Calculated properties

[r2SCAN on r2SCAN+rVV10 geometries] Ir(111) with a quarter monolayer of O adsorbed at fcc hollows in a (2×2) pattern, surface Ir atom (bonded to 9 Ir, and to Cl of the adsorbate; 1.2 Å below the adsorbate-free surface's top heavy atom; one of 3 alike) beside reacted Si2Cl6 (split into Cl2Si (on Ir and O), Cl3OSi (with O from the slab, on Ir) and Cl (on Ir)), coverage 0.98 per nm² (remark: other products may be lower): Bader charge of Ir (ground state) = 0.08 e, Bader charge of Ir (with the core hole, counting its charge) = -0.09 e, range of the initial-state Ir 4f7/2 shifts over the like atoms (highest less lowest) = 0.21 eV
[DFT-r2SCAN] an extra Ir atom in amorphous W50Si20N30, relaxed from the largest voids, mean over sites (remark: a learned potential made the glass): Bader charge of Ir (at the easiest hop's saddle) = -1.11 e, Bader volume of Ir (at the easiest hop's saddle) = 19.0 Å³, magnetic moment of Ir (at the easiest hop's saddle) = 0.0 μB, distance from Ir to its nearest atom (at the easiest hop's saddle) = 2.16 Å
[DFT-r2SCAN] an extra Ir atom in hydrogenated amorphous silicon carbonitride (SiCN:H) with 39% H, charge -1, mean over cells' lowest sites (remark: the glass is a bond-switching model): Bader charge of Ir = -0.85 e, net spin moment = 0 μB
[DFT-r2SCAN] amorphous Al2O3 with one added Ir atom, charge +3, mean over cells' lowest sites (remark: a learned potential made the glass): Bader charge of Ir = 1.29 e, net spin moment = 0 μB
[r2SCAN+rVV10] one Ir atom on free-standing pristine monolayer WSe2 in the 1H phase, under 4% biaxial tension, where it lands: Bader charge of Ir = -0.12 e, Hirshfeld moment of Ir = 0.66 μB, net spin moment = 1 μB, shortest Ir-Se distance = 2.37 Å, shortest Ir-W distance = 2.61 Å
[r2SCAN+rVV10] one Ir atom on freestanding single-layer h-BN with an isolated B monovacancy, where it lands: Bader charge of Ir = 0.92 e, Hirshfeld moment of Ir = 0.00 μB, net spin moment = 0 μB, shortest Ir-N distance = 1.90 Å
[r2SCAN+rVV10] one iridium atom on an unsupported 1H-WS2 monolayer with two neighbouring sulfur vacancies on the upper side, where it lands from below: Bader charge of Ir = 0.17 e, Hirshfeld moment of Ir = 0.61 μB, net spin moment = 1 μB, shortest Ir-S distance = 2.22 Å, shortest Ir-W distance = 2.66 Å
[r2SCAN+rVV10] single Ir atom on free-standing graphene with a mono-H-terminated divacancy (4 rim atoms, one H each), where it lands: Bader charge of Ir = 0.56 e, shortest Ir-H distance = 1.78 Å, shortest Ir-C distance = 2.03 Å